{"compound": "hydroxylated wurtzite ZnO(0001) (5.6 bridging OH/nm²)", "system": "surface Zn atom (bonded to H and 3 O; 1.1 Å below the adsorbate-free surface's top heavy atom) beside intact adsorbed SiH4, at a coverage of 0.92/nm²", "method": "r²SCAN ΔSCF on r²SCAN+rVV10 geometries", "remark": "its lab check passed, but had no case like this; the slab has an unscreened polarization field; the slab's own field lowers the top's lines by roughly 0.2 eV against the substrate's; at best metastable, as a reacted form is lower; a bond of the surface opens", "zinc 2p3/2 core-electron binding energy shift (ΔCEBE) from the same level in the substrate [eV]": 0.19, "Zn 2p3/2 initial-state shift vs. the substrate line [eV]": 0.19}